First-principles data

Crystal, Symmetry, Theory, Volume [Å³/atom]
Al2 Co2 Ti1 W1, No. 20, PBE, 13.3